HSE06 gives a near-interface Si DB (three Si back bonds) with extra F in HfSiO4/Si(001) (at a depth of 0.6 Å in Si, measured from interface 2 between its lower (001) face and HfSiO4) (remark: one site in one model; the site was built around H, so may be tight; a lower structure may be missing; not checked against measurements) a binding energy (positive if bound) relative to interstitial F 8.0 Å into the Si (Fermi level at the VBM of Si) of 2.40 eV, a binding energy (positive if bound) relative to interstitial F 8.0 Å into the Si (Fermi level at mid-gap of Si) of 3.05 eV and a binding energy (positive if bound) relative to interstitial F 8.0 Å into the Si (Fermi level at the CBM of Si) of 2.76 eV.